* Mg14AlSb [P-6m2]: MACE-MPA-0 (machine-learned potential) ΔHf -0.02 eV/atom
* La2BiAl3O9 [P-3m1]: MACE-MPA-0 (machine-learned potential) ΔHf -3.02 eV/atom
* InGaO3 II: DFT-r2SCAN ΔHf -1.98 eV/atom
* TaW2MoSe8 [P-6m2]: rSCAN (remark: doubtful: it includes the strain energy of another functional's geometry) ΔHf -0.70 eV/atom
* FeCo3 [Pm-3m]: DFT-PBEsol ΔHf 0.03 eV/atom
* Zr2CN [P-3m1]: LAK (remark: doubtful: it includes the strain energy of another functional's geometry) ΔHf -1.42 eV/atom
* Mg3Mn4Al2 [P-1]: DFT-PBE ΔHf 0.06 eV/atom
* CeLaOs4 [F-43m]: PET-OMat-S (machine-learned potential) ΔHf -0.15 eV/atom